Simulation summary

crystal & case & theory & remark & stable charge across the gap of ZnO [e] \\
\hline
O monovacancy near the interface of ZnO(11-20) capped with amorphous Al₂O₃ & distance to interface 1 = 4.2 Å, in a-Al₂O₃, Al coordination number 3 & r²SCAN & one site in one model; shallow levels aren't counted; a lower structure may be missing & 2 \\